Simulation summary

At the r2SCAN+U level, nickel ultraphosphate (P21/c) shows an effective hole mass along a direction tilted 15° from the normal to the b–c plane of 17 m_0.